Calculated properties

initially clean InP(110) with 8.2 adsorbed HBr molecules per nm², A = 1.47 nm² per surface cell | r²SCAN+rVV10 (remark: a rebuilt layer, which a real surface needn't reach; from a provisional projection) | pre-modification mean ICOHP of the back bonds to P that survive, at surface In that becomes bonded to 1 added Br -4.62 eV | avg. ICOHP (In–P back bonds, intact), after modification, surface In bound to 1 added Br -4.40 eV